DFT results

Al2 Y3 (No. 123), at p = 6 GPa; PBEsol; mean atomic volume 22 Å3/atom
Au1 Hf2 Ni2 (No. 127), under biaxial strain of -2% in the (100) plane; PBEsol; mean atomic volume 15 Å3/atom